Calculated properties

At the PBE+D3 level, alpha-Bi (remark: doubtful) shows a density of states within about 0.4 eV of the Fermi level of 0.179 states/eV per atom.
At the rev-vdW-DF2 level, HfTa2NbO8 [Imm2] (-3% uniaxial strain along [010], other dimensions held) shows a density of states within about 0.4 eV of the Fermi level of 0.346 states/eV per atom.
At the PBEsol level, Ni7PdGe4Si4 [Pm, #6] shows a density of states within about 0.4 eV of the Fermi level of 0.294 states/eV per atom.
According to LDA, ordered TaWGe1.5Si2.5 [Pm, #6] has a density of states within about 0.4 eV of the Fermi level of 0.241 states/eV per atom.
According to revTPSS, NiCoRu2Si8 [Cm, #8] has a density of states within about 0.4 eV of the Fermi level of 0.286 states/eV per atom.
At the PBEsol level, HgPb5Se5Te [P3m1, #156] shows a density of states within about 0.4 eV of the Fermi level of 0.077 states/eV per atom.
At the PBEsol level, NiAs-type VP shows a density of states within about 0.4 eV of the Fermi level of 0.616 states/eV per atom.
At the LDA level, In2Ni8Se [P4/mmm, #123] (in the Pd8In2Se lattice) (remark: doubtful) shows a density of states within about 0.4 eV of the Fermi level of 1.068 states/eV per atom.